compound	space group	functional	result
rhombohedral Mg3Pd4Ag	R-3m, rhombohedral	r²SCAN	interband imaginary permittivity ε″ at 0.5 eV 76; interband imaginary permittivity ε″ at 0.75 eV 33; interband imaginary permittivity ε″ at 1 eV 18; interband imaginary permittivity ε″ at 1.25 eV 11; interband imaginary permittivity ε″ at 1.5 eV 11; interband imaginary permittivity ε″ at 2 eV 11
orthorhombic Mg2Ga6Sn	Imm2, orthorhombic	r²SCAN	mean Mg Bader volume 6.7 Å3; mean Ga Bader volume 23.3 Å3; mean Sn Bader volume 26.6 Å3
trigonal Cs3MoCl6	P-31c, trigonal	r2SCAN+U+rVV10	E above hull 56 meV atom⁻¹; density 2.97 g/cc
monoclinic Ca2Ir2ZnGe3	Cm, monoclinic	r²SCAN	interband imaginary permittivity ε″ at 0.5 eV 56; interband imaginary permittivity ε″ at 0.75 eV 40; interband imaginary permittivity ε″ at 1 eV 30; interband imaginary permittivity ε″ at 1.25 eV 24; interband imaginary permittivity ε″ at 1.5 eV 21; interband imaginary permittivity ε″ at 2 eV 13
KCl2F8	I422	r²SCAN	Cl 3p PDOS at EF (states/eV/Cl atom) 2.55; F 2p PDOS at EF (states/eV/F atom) 0.75
monoclinic Li2NpGeSe4	P2/m, monoclinic	r²SCAN	m* of holes at 4° from the normal to (001) 0.50 m0; hole effective mass along b 0.51 m0; hole effective mass at 4 degrees from the crystallographic a direction 1.1 m0
cubic MgCu4Al	F-43m, cubic	r²SCAN	Cu 3d PDOS at EF (states/eV/Cu atom) 0.14; Al 3p PDOS at EF (states/eV/Al atom) 1.04
tetragonal CaZnSi2N4	I-4, tetragonal	r2SCAN shifted to the HSE06 gap	n∞ 2.14; clamped-ion dielectric permittivity ε(∞) 4.57; index of refraction at 589 nm 2.19; long-wavelength birefringence 0.038; optical anisotropy Δn (589 nm) 0.038; Abbe number Vd 33
C22H26CdN8O6	P-1	r2SCAN+rVV10 shifted to the HSE06 gap	n∞ 1.75; clamped-ion dielectric permittivity ε(∞) 3.05; index of refraction at 589 nm 1.78; long-wavelength birefringence 0.278; optical anisotropy Δn (589 nm) 0.315; Abbe number Vd 27
orthorhombic K3Ir(CN)6	Pbcn, orthorhombic	r²SCAN	computed band gap 5.90 eV
monoclinic Na2CdO2	P21/c, monoclinic	r²SCAN	mean Na Bader volume 9.3 Å3; mean Cd Bader volume 19.1 Å3; mean O Bader volume 19.0 Å3
monoclinic La5YTe6	C2/m, monoclinic	r2SCAN+rVV10	lanthanum 5d occupation number per atom 2.2; lanthanum 4f occupation number per atom 0.2; occupied La 4f band center relative to the Fermi level -1.93 eV; yttrium 4d occupation number per atom 2.1; tellurium 5s occupation number per atom 1.6; occupied Te 5s band center relative to the Fermi level -12.37 eV
tetragonal La2MgRh5B2	P4/mbm, tetragonal	r²SCAN	interband imaginary permittivity ε″ at 0.5 eV 85; interband imaginary permittivity ε″ at 0.75 eV 37; interband imaginary permittivity ε″ at 1 eV 22; interband imaginary permittivity ε″ at 1.25 eV 17; interband imaginary permittivity ε″ at 1.5 eV 15; interband imaginary permittivity ε″ at 2 eV 15
monoclinic YGeF7	P21, monoclinic	r²SCAN	mean atomic volume 13.3 Å³/atom
trigonal RbCuCo2Br8	P-3, trigonal	r2SCAN+U+rVV10	Cu atomic magnetic moment μ(Cu) -0.61 μB; Co atomic magnetic moment μ(Co) 2.52 μB
tetragonal CaAu2Ga2	I4/mmm, tetragonal	r²SCAN	ωp 6.37 eV; RMS Fermi velocity 8.35 ×10⁵ m/s; λ × ρ0 10.7 ×10⁻¹⁶ Ω m²; minimum plasma frequency 5.43 eV; highest plasma frequency ωp in any direction 6.79 eV; product of bulk resistivity and mean free path (ρ0λ) along the optimal axis 9.43 ×10⁻¹⁶ Ω m²
monoclinic K2Ag2ThS4	C2/m, monoclinic	r2SCAN+rVV10	E above hull 0.0 meV atom⁻¹; energy of cohesion 4.35 eV per atom; density 4.89 g/cc; energy of formation including the spin-orbit interaction -1.370 eV per atom
cubic Y3InN	Pm-3m, cubic	r²SCAN	incompressibility 92 GPa
TlSnIF2	P21/m	r2SCAN+rVV10	enthalpy of formation -1.72 eV per atom
tetragonal FrNaCdS2	I-4m2, tetragonal	HSE06	computed band gap 2.57 eV
tetragonal CuAu4Al3	I4/mmm, tetragonal	r²SCAN	avg. Bader charge (Cu) 0.30 e; avg. Bader charge (Au) -1.49 e; avg. Bader charge (Al) 1.88 e
orthorhombic CuCrSnS4	Imma, orthorhombic	r2SCAN shifted to the HSE06 gap	refractive index na at 589 nm 3.41; refractive index at 589 nm for light polarized along b 3.60; n (E ∥ c, λ = 589 nm) 3.64
monoclinic Rb2MnFeBr6	C2/m, monoclinic	r2SCAN+U+rVV10	enthalpy of formation -1.43 eV per atom
ScIn(BO3)2	R-3	r²SCAN	single-crystal elastic constant C11 345 GPa; single-crystal elastic constant C12 138 GPa; single-crystal elastic constant C13 116 GPa; single-crystal elastic constant C33 206 GPa; single-crystal elastic constant C44 78.3 GPa; single-crystal elastic constant C14 26.4 GPa